First-principles data

According to optB88-vdW//rev-vdW-DF2, Hf(N(CH3)2)Cp(NH) adsorbed on Hf/N-terminated HfN(100) (remark: the same calculation in rev-vdW-DF2 missed its lab check) has a formation energy relative to Hf(s), CH4(g), NH3(g) and H2(g) of 2.40 eV.
At the RPBE + defect scattering theory level, the complex formed by an aluminum monovacancy and oxygen in an interstitial position (V_Al–O_i) in Al5W (P6_322, #182) (vacancy on the 2b Al site, in a hole beside the vacant site) (remark: not checked against measurements; only the initial slope, as a whole at.% may add far less) shows an orientationally averaged specific residual resistivity (dilute limit) of 29.5 μΩ cm per at.%.